## Rh (space group Fm-3m), cleavage through a sheet of interstitial H in the (111) plane, 15.99 H per nm² or 1 per primitive cell of the plane, neutral cell, cut between atomic planes 2.19 Å apart
r²SCAN results
change in relaxed cleavage energy per hydrogen atom (energy of segregation from the crystal to the cleaved surface, negative means embrittlement): -0.79 eV
relative change in relaxed cleavage energy compared with the pristine crystal: -44.5 %